First-principles data

According to r2SCAN+rVV10, the reaction O-[C4H11Si]* + MoCl5 → O-MoCl4* + [C4H11Si]Cl at a full inhibitor layer of butylsilane (bound by SiH3(nBu) + H* → SiC4H11* + H2; 2.7 per nm²) on amorphous Al2O3 surface with an OH density of 7.2 nm⁻² (1.11 nm² cell) (remark: an unconfirmed saddle; one patch of a glass that a learned potential made; the slab has a lower form) has a Si–Cl distance between the reacting atoms in the transition state of 2.30 Å, a Mo–O distance between the reacting atoms in the transition state of 1.91 Å, a Si–O distance between the reacting atoms in the transition state of 1.94 Å and a Mo–Cl distance between the reacting atoms in the transition state of 2.50 Å.
According to r2SCAN+rVV10, the reaction O-[C3H9Si]* + HfCpCl3 → O-Hf(C5H5)Cl2* + [C3H9Si]Cl (HfCpCl3 = trichloro(cyclopentadienyl)hafnium) at a full inhibitor layer of (dimethylamino)trimethylsilane (bound by SiMe3(NMe2) + H* → SiC3H9* + C2H7N; 2.8 per nm²) on amorphous SiO2 surface with an OH density of 4.1 nm⁻² (1.45 nm² cell) (remark: one patch of a glass that a learned potential made; the slab has a lower form) has a Si–Cl distance between the reacting atoms in the transition state of 2.55 Å, a Hf–O distance between the reacting atoms in the transition state of 2.15 Å, a Si–O distance between the reacting atoms in the transition state of 2.37 Å and a Hf–Cl distance between the reacting atoms in the transition state of 2.53 Å.